Calculated properties

| Compound | Space group | System | Theory | Remark | Result |
|---|---|---|---|---|---|
| Cd4Mg2S3Se3 | P3m1 | Te dopant on a Se site (Te_Se) (next to 4 Cd), substituted fraction x = 1/12 | PBEsol | - | calculated largest Eg near the Fermi energy 0.819 eV; calculated E_LUMO − E_HOMO 0.819 eV |
| SrMg2PtIn | I4mm | (100) surface, 8.7 Å film | LDA | - | workfunction 2.94 eV |
| Au4La3Sr | P4/mmm | neutral La vacancy (V_La) (site 3 of 3), pure-element reservoirs, 32-atom supercell | HSE06 | doubtful: it includes the strain energy of another functional's geometry | formation energy 1.91 eV |
| Cs2GaLi3O4 | Ibam | neutral Li vacancy (V_Li) (site 1 of 2), pure-element reservoirs, 40-atom supercell | PBEsol+D3(BJ) | doubtful: it includes the strain energy of another functional's geometry | formation energy 4.25 eV |